Calculated properties

At the EV93 level, Ge substituting for Al in YMnAlS4 [Imma] (1 in 4) (remark: not the ground state; doubtful: the moment doesn't fit the electron count, so bands are partly filled on this k-mesh) shows a theoretical energy separation between the highest filled and lowest empty states of 0.000 eV.